Calculated properties

With LAK ΔSCF on r²SCAN geometries, we obtain for a Zn atom (neighbours O at 1.91, 1.98, 1.98 and 2.09 Å; nearest metal Zn at 2.98 Å; 2.79 Å from the defect) at interstitial H (charge +1; as a hydroxyl; nearest metals In at 2.4 Å, In at 2.7 Å, Zn at 2.8 Å, Ga at 2.8 Å and In at 2.9 Å) in non-crystalline InGaZnO4 (remark: not checked against measurements; a learned potential made the glass; without the cell's charged background, about 0.2 eV higher per unit of positive charge) a core-level Zn 2p binding-energy shift (relative to its element's mean in the defect-free film) of 0.16 eV.